DFT results

Q: What does PBE give for a neutral vacant O site (Va_O) (next to 2 Ge and 1 Sn) in ordered Sn₀.₅Ge₀.₅O₂ (space group #109) (36-atom cell)?
A: The average displacement of first-nearest-neighbor atoms away from the defect site is -0.003 Å and the largest host-atom relaxation distance is 0.264 Å.

Task: estimate the r²SCAN result for a neutral Sc vacancy in Sc3InN4 (space group Pm-3m) (32-atom cell).
Answer: average displacement of first-nearest-neighbor atoms away from the defect site 0.137 Å and largest host-atom relaxation distance 0.139 Å

Q: What does PBE+D3(BJ) give for a neutral S vacancy (site 3 of 4) in NbMo3S8 (space group Pmm2) (24-atom cell)?
A: The average displacement of first-nearest-neighbor atoms away from the defect site is -0.049 Å and the largest host-atom relaxation distance is 0.069 Å.

Q: What does PBEsol give for a neutral vacant Te site (Va_Te) (site 3 of 6) in ordered Cd₀.₅Zn₀.₅Te (space group #156) (36-atom cell)?
A: The average displacement of first-nearest-neighbor atoms away from the defect site is -0.434 Å and the largest host-atom relaxation distance is 0.720 Å.

Q: What does PBEsol give for a neutral vacant Si site (Va_Si) (site 6 of 7) in ordered Sn₀.₁₂₅Si₀.₈₇₅ (space group #156) (32-atom cell)?
A: The average displacement of first-nearest-neighbor atoms away from the defect site is -0.577 Å and the largest host-atom relaxation distance is 2.110 Å.

Task: estimate the r²SCAN result for a neutral vacant Al site (Va_Al) (site 1 of 4) in Al₅Ta₃ (space group #47) (32-atom cell).
Answer: average displacement of first-nearest-neighbor atoms away from the defect site -0.024 Å and largest host-atom relaxation distance 0.075 Å

Q: What does PBE+D3(BJ) give for a neutral In antisite on the Ga site (In_Ga) (site 2 of 5) in Ga₅In₃Se₅Te₃ (space group #156) (48-atom cell)?
A: The average displacement of first-nearest-neighbor atoms away from the defect site is 0.142 Å and the largest host-atom relaxation distance is 0.150 Å.

Task: estimate the r²SCAN result for a neutral vacant Zn site (Va_Zn) (next to 3 S and 1 Te) in ordered ZnS₀.₅Te₀.₅ (space group #160) (28-atom cell).
Answer: average displacement of first-nearest-neighbor atoms away from the defect site 0.055 Å and largest host-atom relaxation distance 0.243 Å

Task: estimate the PBE result for a neutral vacant As site (Va_As) (site 1 of 6) in As₃GaIn₂ (space group #8) (36-atom cell).
Answer: average displacement of first-nearest-neighbor atoms away from the defect site -0.124 Å and largest host-atom relaxation distance 0.592 Å

Task: estimate the PBEsol result for a neutral Nb antisite on the Ti site (Nb_Ti) (site 1 of 3) in N₆NbTi₅ (space group #12) (36-atom cell).
Answer: average displacement of first-nearest-neighbor atoms away from the defect site 0.044 Å and largest host-atom relaxation distance 0.059 Å

Task: estimate the r²SCAN result for a neutral Si antisite on the Sn site (Si_Sn) in ordered Si₀.₅Ge₀.₂₅Sn₀.₂₅ (space group #156) (36-atom cell).
Answer: average displacement of first-nearest-neighbor atoms away from the defect site -0.172 Å and largest host-atom relaxation distance 0.177 Å

Q: What does PBE give for a neutral vacant O site (Va_O) in cuprite dicopper oxide (24-atom cell)?
A: The average displacement of first-nearest-neighbor atoms away from the defect site is -0.325 Å and the largest host-atom relaxation distance is 0.325 Å.

Task: estimate the PBEsol result for a neutral vacant As site (Va_As) (site 3 of 3) in ordered InP₀.₅As₀.₅ (space group #6) (24-atom cell).
Answer: average displacement of first-nearest-neighbor atoms away from the defect site -0.198 Å and largest host-atom relaxation distance 0.261 Å

Q: What does PBE+D3(BJ) give for a neutral Se-on-Sn antisite in TiSnSe4 (space group P3m1) (24-atom cell)?
A: The average displacement of first-nearest-neighbor atoms away from the defect site is -0.033 Å and the largest host-atom relaxation distance is 0.042 Å.

Task: estimate the PBE result for a neutral Na vacancy in NaBiSeTe (space group R3m) (28-atom cell).
Answer: average displacement of first-nearest-neighbor atoms away from the defect site 0.040 Å and largest host-atom relaxation distance 0.089 Å

Task: estimate the PBE result for a neutral O vacancy (next to 6 Mg) in MgZnO2 (space group R-3m) (32-atom cell).
Answer: average displacement of first-nearest-neighbor atoms away from the defect site 0.021 Å and largest host-atom relaxation distance 0.022 Å